pyrite-type OsS2 [Pa-3] by r2SCAN-L => calculated band gap 0.0 eV; vs expt.: optical gap 2.0 eV (pyrite, polycrystal)